[DFT (r2SCAN)] rhombohedral F₆FeLiPd [R3]: mass density = 4.24 g/cc, energy relative to the most stable decomposition products = 26 meV atom⁻¹, cohesive energy per atom = 4.06 eV/atom
[DFT (r2SCAN)] monoclinic Al₂ClFO₂ [P2₁/m]: mass density = 2.89 g/cc, energy relative to the most stable decomposition products = 18 meV atom⁻¹, cohesive energy per atom = 5.58 eV/atom
[DFT (r2SCAN)] cubic CuF₆NiRb [F-43m]: mass density = 4.49 g/cc, cohesive energy per atom = 3.81 eV/atom
[DFT (r2SCAN)] Rb3Cr(O2)4 [I-42m]: mass density = 3.82 g/cc, energy relative to the most stable decomposition products = 231 meV atom⁻¹, cohesive energy per atom = 3.63 eV/atom
[r²SCAN+U] FeVO3 [R-3]: mass density = 5.07 g/cc
[DFT (r2SCAN)] rhombohedral Ni₄P₇ [R3]: mass density = 4.75 g/cc, energy relative to the most stable decomposition products = 181 meV atom⁻¹, cohesive energy per atom = 4.11 eV/atom, DOS at EF = 0.38 per eV per atom
[DFT (r2SCAN)] tetragonal Ca₃OSi [I4/mmm], NM calculation: mass density = 2.63 g/cc, cohesive energy per atom = 4.39 eV/atom
[DFT (r2SCAN)] EuBeF4 [I41/a]: mass density = 5.32 g/cc, energy relative to the most stable decomposition products = 7 meV atom⁻¹, cohesive energy per atom = 5.42 eV/atom
[DFT (r2SCAN)] monoclinic Cu₃In₃Mn₂Te₈ [C2]: mass density = 5.65 g/cc, energy relative to the most stable decomposition products = 22 meV atom⁻¹, cohesive energy per atom = 3.12 eV/atom
[DFT (r2SCAN)] monoclinic GdO₆OsSr₂ [C2/m]: mass density = 7.28 g/cc, energy relative to the most stable decomposition products = 6 meV atom⁻¹, cohesive energy per atom = 5.97 eV/atom
[r²SCAN+U] rhombohedral CdMnO₂ [R-3m]: mass density = 6.88 g/cc, energy relative to the most stable decomposition products = 17 meV atom⁻¹
[DFT (r2SCAN)] trigonal Ca₂Si₆Zr [P-3m1]: mass density = 3.22 g/cc, energy relative to the most stable decomposition products = 154 meV atom⁻¹, cohesive energy per atom = 4.56 eV/atom, DOS at EF = 0.23 per eV per atom
[DFT (PBE)] trigonal BaGeO₆Te [P312]: mass density = 5.27 g/cc, cohesive energy per atom = 4.74 eV/atom
[DFT (PBE)] ZrB2C2 [Pbam]: mass density = 4.83 g/cc, energy relative to the most stable decomposition products = 184 meV atom⁻¹, cohesive energy per atom = 7.31 eV/atom, DOS at EF = 0.16 per eV per atom
[DFT (r2SCAN)] tetragonal FrIO₄ [I4₁/a]: mass density = 5.01 g/cc, energy relative to the most stable decomposition products = 103 meV atom⁻¹
[DFT (r2SCAN)] trigonal Cl₃Mg₂MnP [P3m1]: mass density = 2.63 g/cc, energy relative to the most stable decomposition products = 36 meV atom⁻¹, cohesive energy per atom = 3.58 eV/atom